Computed values

Formula  Space group  Theory  Formation energy per atom [eV atom⁻¹]
RbInO₂  R3̄m  DFT (r2SCAN)  -1.74